{"compound": "a-InGaZnO₄ (cooling rate 270 K/ps)", "system": "In atom (bonded to 6 O at 2.13 to 2.33 Å), non-defective cell, melt-quench realization 7", "method": "DFT-r2SCAN", "remark": "such values missed their lab check, which had only other elements; a learned potential made the glass", "¹¹⁵In nuclear quadrupole coupling constant (C_Q) [MHz]": -183, "EFG tensor asymmetry": 0.53}
{"compound": "amorphous In-Zn oxide (In:Zn = 1:3)", "system": "In atom (with a share of the trapped electrons; neighbours O at 2.17, 2.22, 2.24 and 2.52 Å; nearest metal Zn at 2.82 Å; 1.39 Å from the defect) at an O vacancy (charge 0; the missing O was bonded to 2 In and 2 Zn; nearest metals In at 1.4 Å, Zn at 2.1 Å, In at 2.7 Å, Zn at 3.2 Å and Zn at 3.3 Å)", "method": "HSE06 on r2SCAN geometries", "remark": "such values missed their lab check, which had only other elements; a learned potential made the glass; includes a lasting rearrangement of the glass", "¹¹⁵In nuclear quadrupole coupling constant (C_Q) [MHz]": -263, "EFG tensor asymmetry": 0.51}